Relaxed structures from a DFT study of interstitial In near the interface of amorphous Al2O3 on amorphous InGa3Zn2O8

They can include metastable forms and reference structures, such as a clean host or a free molecule. Learned potentials proposed many of the starting structures, and made any amorphous part.

A periodic cell (Al52Ga30In11O158Zn20, charge +2, net moment 1 μB), relaxed in r2SCAN:
271
Lattice="11 0 0 0 11 0 0 0 25.3497" pbc="T T T"
Ga 8.335 3.825 0.196
O 7.816 9.347 0.199
In 2.521 3.862 0.341
O 0.289 9.867 0.282
Zn 7.312 0.237 0.574
Zn 3.626 0.665 0.643
O 5.631 7.16 0.798
Ga 5.546 5.19 0.941
Ga 9.55 9.083 0.892
Ga 3.362 7.258 1.004
O 3.676 5.409 1.144
O 8.854 5.427 1.143
O 5.809 3.176 1.189
In 10.887 6.146 1.196
O 1.462 7.659 1.222
O 3.012 2.296 1.629
O 9.009 2.823 1.618
O 0.386 0.971 1.706
Zn 10.958 2.854 1.677
O 3.283 10.177 1.797
Zn 1.47 9.628 1.881
O 8.982 10.471 2.128
O 6.293 0.39 2.214
O 9.854 7.766 2.312
O 0.611 4.512 2.435
Ga 6.162 2.146 2.625
Zn 8.245 6.482 2.686
O 3.862 7.807 2.749
O 6.004 5.481 2.788
Ga 10.325 0.283 3.038
O 7.213 8.045 3.085
Zn 8.708 3.856 3.168
Ga 5.584 7.289 3.176
Ga 2.946 2.018 3.395
Ga 3.835 9.956 3.506
In 7.3 10.044 3.482
O 0.415 9.787 3.611
O 7.399 2.55 3.942
O 4.73 2.554 3.859
Zn 4.746 4.614 3.909
Ga 10.654 8.076 3.944
Ga 1.224 4.857 4.128
O 2.787 0.417 4.21
O 10.155 1.708 4.228
O 0.92 6.754 4.163
O 8.769 5.381 4.259
Zn 2.828 7.17 4.341
O 5.419 9.887 4.422
O 1.875 3.016 4.505
O 3.087 5.238 4.713
O 2.991 8.956 5.046
O 8.638 10.724 4.958
O 5.168 7.272 5.073
Ga 8.442 1.597 5.172
Zn 1.588 10.274 5.199
Zn 0.589 1.918 5.405
Ga 5.561 2.52 5.567
O 5.918 4.337 5.599
O 9.96 8.053 5.637
Ga 4.684 8.9 5.945
O 0.598 4.722 5.987
In 7.805 5.176 6.088
O 6.78 1.288 6.156
Zn 4.903 5.977 6.4
O 8.844 2.976 6.45
Zn 10.944 6.57 6.476
In 2.574 3.945 6.561
O 4.109 2.473 6.736
In 9.2 9.663 6.716
O 0.635 10.303 6.837
O 4.607 10.5 6.996
Ga 10.383 3.817 7.181
O 7.166 9.218 7.248
O 0.953 2.481 7.25
Ga 6.393 10.877 7.318
O 9.461 5.511 7.362
O 6.488 6.088 7.593
O 1.38 7.144 7.654
O 4.314 8.084 7.737
O 3.809 5.15 7.753
O 8.92 0.337 8.048
Zn 1.402 0.688 7.991
Ga 0.938 8.838 8.041
Ga 4.473 1.945 8.452
In 8.05 2.257 8.468
O 10.138 8.988 8.631
O 6.158 1.188 8.687
Zn 3.037 6.764 8.731
Ga 3.953 9.815 8.654
In 6.257 7.876 8.785
O 3.175 0.774 8.921
Ga 5.529 4.868 8.92
O 9.869 3.39 8.978
O 7.216 4.063 9.116
Zn 8.786 5.295 9.249
O 2.197 9.48 9.171
O 4.607 3.306 9.688
O 5.538 9.709 9.684
Ga 9.646 10.867 9.739
O 0.358 0.632 9.786
O 1.85 4.286 9.865
O 4.936 6.344 9.91
O 7.877 7.162 9.925
In 0.512 2.715 10.022
Ga 9.534 7.954 10.055
O 10.256 6.311 10.284
Zn 6.343 0.324 10.502
O 8.296 1.104 10.467
Zn 2.269 0.094 10.581
O 2.461 7.102 10.815
Ga 3.224 3.477 10.864
O 9.645 9.508 11.107
In 0.951 5.674 11.194
O 2.163 1.964 11.403
O 3.307 9.856 11.58
Zn 7.689 6.293 11.75
Ga 4.284 6.535 11.694
In 8.918 2.542 11.832
O 10.768 3.627 11.802
O 5.391 1.039 12.031
O 3.57 4.782 12.093
O 8.092 4.471 12.184
Ga 2.26 8.495 12.151
O 5.977 7.022 12.332
Zn 4.633 10.352 12.785
O 10.224 1.178 12.898
Ga 1.086 1.379 12.919
Ga 9.812 9.082 12.929
O 8.431 7.825 13.008
O 0.571 8.236 12.972
O 3.51 7.549 13.155
O 0.657 5.584 13.272
Ga 6.073 1.958 13.423
O 1.686 10.796 13.464
Al 10.996 4.004 13.576
Ga 6.693 8.15 13.612
O 7.922 2.133 13.701
O 5.923 3.744 13.734
Zn 4.065 4.253 13.824
O 6.267 9.987 13.789
Al 7.761 4.127 13.897
O 1.24 2.831 13.996
Al 0.667 6.996 14.295
O 9.522 4.031 14.55
O 9.666 10.019 14.491
Ga 9.426 0.94 14.652
O 7.455 5.64 14.821
Al 3.709 7.512 14.972
O 5.429 1.372 15.107
O 4.174 5.724 15.134
O 3.403 9.365 15.112
Al 1.97 10.457 15.137
O 5.764 7.611 15.158
O 2.037 6.793 15.317
O 10.299 7.27 15.325
Al 6.397 10.882 15.351
O 3.243 3.442 15.498
Al 5.85 5.789 15.71
Al 1.437 2.522 15.813
Al 8.745 6.504 15.764
O 8.005 0.375 15.896
O 10.536 1.908 15.893
Al 2.493 5.128 15.916
O 2.278 0.966 15.975
Al 9.962 8.982 16.011
O 0.815 4.272 16.085
O 8.262 8.23 16.105
O 0.688 9.621 16.062
Al 4.75 2.721 16.179
Al 9.883 3.6 16.383
O 5.826 4.115 16.521
O 5.749 9.811 16.552
Al 6.615 8.228 16.784
Al 4.078 9.407 16.78
O 8.146 2.865 16.926
O 9.011 5.178 16.926
O 4.018 7.681 16.995
O 6.71 6.383 17.222
Al 7.364 4.388 17.392
Al 8.008 1.216 17.48
O 2.662 5.305 17.647
O 4.34 1.942 17.66
O 2.906 10.234 17.659
O 1.591 2.53 17.789
Al 1.172 9.623 17.792
Al 2.716 1.043 17.924
O 10.222 9.106 18.088
O 10.359 3.463 18.224
Al 2.901 6.979 18.177
O 6.579 0.625 18.327
Al 1.231 4.332 18.284
O 1.45 7.965 18.268
O 9.41 0.809 18.472
O 6.916 8.547 18.499
O 0.927 0.202 18.597
Al 10.97 1.804 18.559
O 0.176 5.734 18.579
Al 9.535 5.049 18.979
Al 7.317 6.839 18.966
Al 10.81 7.426 18.977
O 7.583 4.765 19.104
O 9.057 6.86 19.107
Al 5.181 1.558 19.213
Al 9.518 10.247 19.342
Al 6.438 10.075 19.409
O 4.777 9.351 19.636
O 3.45 0.94 19.677
O 3.536 6.805 19.789
O 1.943 4.243 20.044
O 6.024 2.904 20.124
O 6.031 6.441 20.118
O 8.029 10.097 20.235
O 0.522 1.885 20.27
Al 1.045 0.14 20.484
Al 6.21 4.691 20.523
O 5.776 0.455 20.623
Al 4.967 7.835 20.643
O 2.167 9.73 20.592
O 9.863 4.688 20.694
O 0.249 7.477 20.695
Al 3.837 10.467 20.669
Al 3.006 5.479 20.807
O 10.505 10.299 20.772
Al 1.384 3.03 21.224
O 4.441 4.596 21.39
Al 6.652 1.803 21.463
Al 1.798 8.132 21.534
Al 0.127 5.804 21.555
O 6.305 8.61 21.616
O 1.884 6.239 21.933
O 3.658 8.192 21.899
Al 7.691 9.562 21.892
O 8.328 2.325 21.955
O 7.25 4.86 22.027
Al 8.93 4.185 22.138
O 2.758 2.423 22.23
O 1.075 0.374 22.283
O 0.525 3.984 22.396
O 3.99 10.915 22.481
Al 4.206 3.355 22.63
Al 10.697 10.148 22.589
O 9.17 9.031 22.719
O 5.698 2.424 22.829
O 9.864 5.997 22.8
O 7.194 0.08 22.861
Al 2.554 0.805 23.027
O 0.884 8.801 23.044
Al 6.624 5.745 23.433
Al 8.538 1.354 23.455
O 5.055 6.383 23.505
Al 9.296 7.447 23.537
Al 4.245 7.894 23.501
Al 5.458 10.764 23.492
O 10.028 0.454 23.883
O 9.32 3.713 23.925
O 7.629 7.084 24.032
Al 0.076 3.955 24.055
O 5.416 9.12 24.166
O 4.107 3.439 24.396
O 2.177 0.537 24.692
Al 5.774 2.593 24.736
O 2.921 7.99 24.669
O 6.672 4.538 24.79
Al 1.096 8.361 24.781
O 5.253 0.814 24.917
O 7.589 1.926 24.857
O 0.947 5.147 25.016
O 10.298 7.688 24.993
O 0.589 2.591 25.068
Al 6.614 8.151 25.057
Al 0.458 0.73 25.204

A periodic cell (Al52Ga30In11O158Zn20, charge +1), relaxed in r2SCAN:
271
Lattice="11 0 0 0 11 0 0 0 25.3497" pbc="T T T"
Ga 8.338 3.897 0.28
O 7.821 9.391 0.259
O 0.308 9.93 0.281
In 2.539 3.916 0.428
Zn 7.298 0.303 0.527
Zn 3.642 0.671 0.695
O 5.607 7.202 0.743
Ga 9.588 9.137 0.908
Ga 5.546 5.255 1.007
Ga 3.451 7.36 1.038
O 8.945 5.479 1.121
O 5.825 3.224 1.219
O 3.686 5.479 1.17
In 10.977 6.215 1.208
O 1.519 7.74 1.207
O 9.044 2.838 1.631
O 3.036 2.301 1.674
Zn 10.983 2.9 1.692
O 3.341 10.06 1.708
O 0.409 1.018 1.782
Zn 1.475 9.714 1.894
O 9.043 10.545 2.14
O 6.274 0.413 2.186
O 0.796 4.52 2.324
O 9.868 7.801 2.287
Ga 6.054 2.153 2.66
Zn 8.303 6.377 2.753
O 3.93 7.785 2.85
O 5.984 5.515 2.86
Ga 10.314 0.404 3.159
O 7.282 7.952 3.163
Zn 8.79 3.621 3.327
In 7.33 10 3.335
Ga 3.892 9.828 3.443
Ga 2.842 2.04 3.457
Ga 5.628 7.29 3.451
O 0.423 9.852 3.599
O 4.652 2.6 3.905
Ga 10.713 8.116 3.901
O 7.286 2.512 3.988
Zn 4.749 4.638 4.009
O 0.951 6.759 3.964
O 2.956 0.36 4.091
Ga 1.251 4.836 4.083
O 9.985 1.853 4.325
O 8.751 5.225 4.31
O 5.497 9.693 4.323
Zn 2.789 7.184 4.467
O 1.742 2.962 4.567
O 3.073 5.239 4.81
O 8.579 10.688 4.9
O 3.07 8.961 5.107
Zn 1.702 10.364 5.094
Ga 8.252 1.507 5.239
O 5.178 7.156 5.291
O 9.885 8.014 5.519
Ga 5.428 2.463 5.625
O 5.854 4.285 5.734
O 0.432 4.686 5.794
Zn 10.723 2.853 5.93
Ga 4.845 8.915 5.987
O 6.605 1.182 6.172
In 7.811 4.939 6.171
Zn 10.634 6.354 6.401
O 8.766 2.834 6.562
In 2.341 3.949 6.569
Zn 4.753 5.843 6.646
In 8.831 9.434 6.553
O 0.544 10.494 6.57
O 3.97 2.567 6.787
O 6.816 9.058 7.016
O 4.574 10.535 6.976
O 1.121 7.307 7.183
O 9.151 5.772 7.462
O 1.023 2.566 7.579
Ga 0.671 8.981 7.61
Ga 6.356 10.867 7.563
Zn 1.529 0.708 7.677
O 6.332 5.889 7.803
O 4.269 8.084 7.835
O 3.259 5.354 7.899
O 8.41 0.067 8.009
Zn 2.579 7.222 8.415
O 9.956 8.969 8.419
Ga 4.389 2.032 8.48
In 8.154 2.168 8.524
Ga 3.878 9.887 8.607
O 6.085 1.37 8.779
In 6.183 7.831 8.767
O 2.049 9.379 8.791
O 3.152 0.743 8.922
Zn 9.197 4.949 9.172
O 0.156 0.577 9.302
Ga 5.959 4.803 9.26
O 7.493 3.932 9.421
Ga 0.648 2.55 9.529
O 5.613 9.833 9.46
O 9.88 3.08 9.585
O 4.508 3.544 9.6
Ga 9.529 10.764 9.611
O 1.642 4.139 9.868
Ga 3.26 5.065 9.856
Ga 9.486 7.91 9.887
O 7.746 7.436 10.024
O 4.935 6.175 10.092
Zn 1.764 10.821 10.288
O 10.072 6.258 10.37
O 8.275 0.952 10.484
O 2.142 6.816 10.478
Zn 6.377 0.271 10.557
O 1.633 1.671 11.049
O 9.867 9.434 10.961
O 3.03 9.701 11.218
In 0.663 5.335 11.288
In 3.606 2.534 11.621
In 9.117 2.573 11.673
Zn 8.014 6.335 11.749
Ga 2.246 8.17 11.819
O 3.555 4.939 11.942
Ga 4.654 6.443 11.975
O 5.34 0.815 12.107
O 10.865 3.575 12.145
O 8.188 4.472 12.15
O 6.274 6.979 12.458
Zn 3.875 10.6 12.736
O 10.199 0.938 12.812
Ga 0.968 1.376 12.773
Ga 9.941 9.161 12.834
O 0.698 8.29 12.931
O 3.613 7.63 12.984
O 8.641 7.845 13.006
O 0.712 5.628 13.339
Ga 6.157 1.85 13.428
O 2.037 10.982 13.434
O 8.01 2.094 13.602
O 6.003 3.675 13.673
Zn 4.098 4.124 13.694
Ga 6.914 8.252 13.654
Al 7.833 4.096 13.833
O 6.572 10.029 13.822
Al 0.161 4.034 13.899
O 1.341 2.673 13.973
Al 0.747 7.079 14.278
O 9.757 9.995 14.474
Ga 9.433 0.913 14.601
O 9.519 4.022 14.623
O 7.519 5.621 14.793
O 4.245 5.717 14.941
Al 3.814 7.548 14.865
O 5.527 1.354 15.139
O 5.817 7.621 15.119
O 3.502 9.395 15.056
Al 2.066 10.49 15.126
O 2.157 6.862 15.245
O 10.4 7.27 15.362
Al 6.502 10.852 15.356
O 3.316 3.445 15.481
Al 5.903 5.793 15.624
O 0.884 4.3 15.746
Al 8.835 6.47 15.716
Al 1.538 2.521 15.772
Al 2.571 5.154 15.803
O 8.094 0.375 15.931
O 10.557 1.906 15.873
O 2.352 0.968 16.017
Al 10.017 8.98 15.987
O 0.771 9.637 16.016
O 8.313 8.192 16.069
Al 4.815 2.715 16.161
Al 9.804 3.537 16.39
O 5.85 4.139 16.474
O 5.818 9.796 16.558
Al 6.667 8.203 16.768
Al 4.148 9.396 16.756
O 9.039 5.183 16.944
O 8.131 2.877 16.973
O 4.068 7.668 16.951
O 6.723 6.367 17.204
Al 7.357 4.438 17.386
Al 8.041 1.217 17.502
O 2.651 5.317 17.554
O 2.975 10.228 17.636
O 4.401 1.974 17.668
O 1.641 2.599 17.729
Al 1.235 9.646 17.758
Al 2.776 1.058 17.908
Al 2.934 6.983 18.124
O 10.274 9.143 18.061
O 10.421 3.489 18.171
O 1.489 7.984 18.24
O 6.618 0.62 18.34
Al 1.306 4.353 18.343
O 9.465 0.842 18.476
Al 0.026 1.823 18.51
O 6.96 8.533 18.491
O 0.999 0.238 18.555
O 0.233 5.751 18.563
Al 9.572 5.079 18.926
Al 7.346 6.828 18.966
Al 10.851 7.452 18.953
O 7.612 4.785 19.104
O 9.099 6.881 19.071
Al 5.233 1.577 19.228
Al 9.556 10.274 19.336
Al 6.464 10.055 19.408
O 4.792 9.346 19.604
O 3.462 0.971 19.666
O 3.557 6.796 19.744
O 1.997 4.26 20.056
O 6.05 6.428 20.109
O 0.58 1.925 20.222
O 6.085 2.881 20.18
O 8.065 10.138 20.223
Al 1.103 0.176 20.46
Al 6.24 4.678 20.547
O 5.747 0.437 20.608
Al 5 7.839 20.617
O 2.211 9.763 20.586
O 9.902 4.744 20.655
O 0.27 7.515 20.682
Al 3.899 10.502 20.658
Al 3.046 5.513 20.818
O 10.557 10.338 20.755
Al 1.416 3.044 21.232
O 4.465 4.609 21.392
Al 0.143 5.848 21.542
Al 1.823 8.181 21.529
O 6.36 8.622 21.543
Al 6.696 1.721 21.559
O 1.895 6.265 21.921
O 3.689 8.191 21.875
Al 7.694 9.634 21.894
O 8.377 2.391 21.95
O 7.291 4.904 22.043
Al 8.97 4.246 22.097
O 1.099 0.443 22.262
O 2.783 2.468 22.255
O 0.508 3.987 22.383
O 3.991 10.942 22.488
Al 10.718 10.225 22.587
Al 4.231 3.4 22.664
O 9.187 9.104 22.731
O 7.11 0.145 22.776
O 9.866 6.003 22.805
O 5.721 2.475 22.862
Al 2.571 0.843 23.042
O 0.915 8.866 23.033
O 5.086 6.398 23.442
Al 6.662 5.785 23.453
Al 9.33 7.497 23.536
Al 4.279 7.909 23.486
Al 5.458 10.805 23.499
Al 8.786 1.754 23.567
O 10.09 0.577 23.91
O 9.358 3.619 23.931
O 7.662 7.14 24.036
Al 0.13 3.985 24.064
O 5.458 9.145 24.129
O 4.117 3.485 24.432
O 2.2 0.576 24.709
O 2.964 8.024 24.653
Al 5.779 2.637 24.764
O 6.711 4.607 24.837
Al 1.148 8.421 24.781
O 5.265 0.847 24.934
O 7.599 1.998 24.877
O 0.98 5.199 24.985
O 10.346 7.746 24.974
O 0.628 2.634 25.098
Al 6.638 8.196 25.065
Al 0.494 0.779 25.255

A periodic cell (Al52Ga30In11O158Zn20, charge +3), relaxed in r2SCAN:
271
Lattice="11 0 0 0 11 0 0 0 25.3497" pbc="T T T"
O 7.838 9.368 0.204
In 2.565 3.877 0.341
Ga 8.327 3.876 0.268
O 0.308 9.897 0.324
Zn 7.284 0.249 0.526
Zn 3.659 0.644 0.647
O 5.58 7.173 0.648
Ga 5.569 5.222 0.944
Ga 9.57 9.1 0.922
Ga 3.454 7.296 0.979
O 3.702 5.426 1.138
O 8.867 5.497 1.094
O 5.891 3.208 1.204
In 10.93 6.178 1.21
O 1.528 7.683 1.213
O 3.095 2.294 1.596
O 9.096 2.883 1.634
Zn 0.045 2.92 1.736
O 0.431 1.022 1.762
O 3.305 10.154 1.79
Zn 1.489 9.608 1.921
O 6.309 0.39 2.203
O 9.024 10.467 2.182
O 9.889 7.763 2.329
O 0.633 4.597 2.478
Ga 6.171 2.14 2.649
Zn 8.261 6.459 2.707
O 6.016 5.524 2.783
O 3.921 7.815 2.762
O 7.219 8.05 3.004
Ga 10.362 0.309 3.072
Zn 8.758 3.816 3.239
Ga 5.613 7.299 3.308
Ga 2.937 1.975 3.353
Ga 3.873 9.92 3.499
In 7.315 10.043 3.472
O 0.426 9.777 3.64
O 4.717 2.534 3.859
O 7.446 2.519 3.919
Zn 4.732 4.586 3.852
Ga 10.641 8.071 3.986
O 2.835 0.384 4.199
Ga 1.339 4.813 4.192
O 10.116 1.653 4.327
O 1.8 2.974 4.333
O 8.739 5.361 4.306
O 0.866 6.716 4.317
Zn 2.782 7.176 4.304
O 5.446 9.856 4.433
O 3.135 5.293 4.651
O 3.021 8.926 5.051
O 8.519 10.712 5.066
Ga 8.364 1.579 5.23
O 5.279 7.278 5.157
Zn 1.633 10.276 5.199
Zn 0.567 2.092 5.425
Ga 5.361 2.524 5.635
O 5.885 4.292 5.589
O 9.879 8.008 5.644
Ga 4.701 8.887 5.974
O 0.609 4.562 6.087
In 7.768 5.132 6.135
O 6.649 1.332 6.187
Zn 4.85 5.886 6.332
Zn 10.909 6.474 6.411
O 8.782 2.922 6.54
O 3.9 2.531 6.791
In 9.133 9.603 6.754
O 0.624 10.226 6.797
O 4.555 10.503 7.01
O 0.825 2.335 7.329
Ga 10.305 3.736 7.336
In 2.325 4.005 7.27
O 7.087 9.201 7.267
Ga 6.347 10.873 7.321
O 9.445 5.436 7.423
O 6.46 6.045 7.593
O 1.396 7.051 7.554
O 3.856 5.23 7.808
O 4.306 8.088 7.774
Ga 0.911 8.729 7.949
Zn 1.317 0.553 8.01
O 8.843 0.27 8.132
Ga 4.378 1.857 8.418
In 7.964 2.211 8.541
O 10.131 8.84 8.532
O 6.077 1.155 8.72
Zn 3.024 6.816 8.748
Ga 3.913 9.787 8.676
In 6.226 7.843 8.804
O 3.098 0.677 8.942
Ga 5.481 4.84 8.931
O 9.796 3.24 9.129
O 2.142 9.356 9.139
O 7.151 4.025 9.163
O 1.553 4.304 9.31
Zn 8.723 5.252 9.319
O 4.44 3.269 9.595
O 5.487 9.704 9.726
O 0.312 0.569 9.83
Ga 9.547 10.912 9.834
O 7.857 7.159 9.923
In 0.644 2.634 10.028
O 5.003 6.312 9.962
Ga 9.536 7.906 9.993
O 10.2 6.264 10.342
Zn 6.162 0.33 10.576
O 8.193 1.097 10.569
Zn 2.15 10.925 10.583
O 2.455 6.904 10.736
In 0.945 5.473 11.043
O 9.638 9.471 11.041
Ga 3.872 2.833 11.283
O 2.227 1.859 11.378
O 3.238 9.739 11.569
Ga 4.313 6.363 11.71
In 9.024 2.592 11.803
O 10.914 3.618 11.804
Zn 7.696 6.338 11.775
O 5.163 1.53 11.902
O 3.669 4.523 12.036
Ga 2.259 8.286 12.027
O 8.122 4.484 12.125
O 5.958 6.952 12.389
O 10.296 1.141 12.84
Ga 1.153 1.327 12.94
O 0.579 8.276 12.911
Ga 9.8 9.07 12.868
O 8.341 7.924 12.973
O 3.453 7.364 13.124
O 0.768 5.606 13.187
Zn 4.006 10.192 13.277
Ga 6.074 1.987 13.45
Ga 6.58 8.257 13.537
O 7.932 2.087 13.61
O 1.997 10.914 13.62
Al 0.135 4.053 13.682
O 6.064 10.091 13.729
O 5.972 3.784 13.767
Al 7.79 4.166 13.843
O 1.338 2.799 13.947
Zn 4.096 4.329 13.862
Al 0.735 7.017 14.214
O 9.672 10.043 14.416
O 9.531 4.009 14.469
Ga 9.392 0.949 14.597
O 7.499 5.663 14.791
O 3.451 9.325 14.948
Al 3.731 7.566 15.046
O 5.379 1.41 15.097
O 4.191 5.771 15.179
O 10.313 7.285 15.192
O 5.808 7.647 15.153
O 2.034 6.836 15.347
Al 2.133 10.443 15.349
Al 6.272 10.872 15.363
O 3.252 3.493 15.506
Al 5.895 5.817 15.68
Al 8.786 6.519 15.723
O 7.93 0.366 15.839
O 10.536 1.915 15.828
Al 1.459 2.557 15.763
O 0.769 4.304 15.819
Al 2.465 5.155 15.885
Al 9.996 8.991 15.879
O 2.314 1.05 16.023
O 8.342 8.248 16.123
O 0.676 9.641 16.057
Al 4.746 2.766 16.193
Al 9.876 3.597 16.322
O 5.845 4.143 16.514
O 5.705 9.785 16.603
Al 6.687 8.254 16.747
O 8.161 2.854 16.886
O 9.039 5.185 16.884
O 3.999 7.684 17.068
O 6.754 6.405 17.194
Al 7.996 1.193 17.441
Al 7.395 4.383 17.357
O 2.855 10.229 17.443
O 2.596 5.264 17.624
Al 4.296 9.331 17.573
O 4.367 1.971 17.674
O 1.583 2.604 17.758
Al 1.126 9.617 17.795
Al 2.712 1.081 17.881
O 10.378 3.5 18.182
Al 2.839 6.919 18.161
O 10.271 9.12 18.171
O 1.464 7.982 18.315
O 6.604 0.598 18.353
O 9.443 0.832 18.401
Al 1.233 4.332 18.39
Al 10.981 1.831 18.515
O 6.912 8.536 18.5
O 0.965 0.236 18.567
O 0.196 5.761 18.591
Al 7.324 6.817 18.943
Al 9.551 5.063 18.958
Al 10.801 7.456 19.012
O 7.605 4.744 19.076
O 9.06 6.858 19.108
Al 5.22 1.538 19.206
Al 9.574 10.313 19.339
O 4.666 9.354 19.371
Al 6.488 9.999 19.534
O 3.425 0.921 19.627
O 3.544 6.768 19.759
O 1.953 4.264 20.095
O 6.044 6.401 20.102
O 0.538 1.928 20.231
O 6.095 2.817 20.176
O 8.103 10.242 20.242
Al 1.09 0.186 20.459
Al 6.244 4.628 20.513
Al 4.95 7.783 20.536
O 5.669 0.37 20.596
O 2.188 9.758 20.579
O 9.907 4.715 20.679
O 0.246 7.486 20.735
Al 3.866 10.496 20.675
Al 3.043 5.478 20.845
O 10.557 10.341 20.772
O 6.32 8.802 21.204
Al 1.394 3.024 21.25
O 4.473 4.552 21.355
Al 6.712 1.667 21.538
Al 1.797 8.18 21.531
Al 0.161 5.814 21.578
O 3.72 8.27 21.812
Al 7.712 9.639 21.867
O 8.384 2.356 21.954
O 7.287 4.866 22.01
O 1.928 6.285 21.951
Al 8.959 4.208 22.096
O 2.78 2.445 22.244
O 1.088 0.451 22.26
O 0.541 3.999 22.413
O 3.97 10.938 22.494
Al 4.254 3.341 22.624
Al 10.713 10.224 22.589
O 7.099 0.116 22.741
O 9.172 9.073 22.712
O 5.728 2.399 22.844
O 9.879 5.967 22.84
Al 2.554 0.834 23.044
O 0.905 8.868 23.047
O 5.082 6.416 23.299
Al 6.642 5.762 23.398
Al 4.261 7.913 23.439
Al 9.33 7.473 23.53
Al 5.455 10.814 23.472
Al 8.809 1.739 23.575
O 10.098 0.547 23.924
O 9.36 3.589 23.929
O 7.637 7.13 23.961
O 5.494 9.122 24.022
Al 0.119 3.979 24.081
O 4.155 3.46 24.393
O 2.96 8.021 24.629
O 2.196 0.538 24.705
Al 5.808 2.606 24.745
O 6.698 4.583 24.776
Al 1.131 8.407 24.788
O 5.295 0.81 24.937
O 7.616 1.965 24.881
O 0.976 5.178 25.022
O 10.329 7.725 24.987
Al 6.644 8.186 25.017
O 0.652 2.625 25.1
Al 0.502 0.757 25.263
